Computed values

Calculations on AgCd2AlO4 (No. 121) with mBEEF yield a formation energy of -1.7 eV atom⁻¹.
With DFT-r2SCAN, we obtain for Ru2O3 (No. 71) a formation energy of -0.7 eV atom⁻¹.
With PET-MAD-S 1.6+D3(BJ) (machine-learned potential), we obtain for AgAuZnSiSe4 (No. 82) a formation energy of -0.3 eV atom⁻¹.
With SevenNet-0 (machine-learned potential), we obtain for ScAgS2 (P3m1) a formation energy of -1.2 eV atom⁻¹.
With DFT-r2SCAN, we obtain for Al6N5P (No. 157) a formation energy of -1.4 eV atom⁻¹.
Calculations on Ti2Ta2Ru (No. 139) with rev-vdW-DF2 (remark: doubtful: it includes the strain energy of another functional's geometry) yield a formation energy of -0.3 eV atom⁻¹.
With DFT-PBEsol, we obtain for Zr8AgAuGa2 (No. 89) a formation energy of -0.3 eV atom⁻¹.
Calculations on beta-Ti3Au (Pm-3n) with DFT-HSE06 yield a formation energy of -0.3 eV atom⁻¹.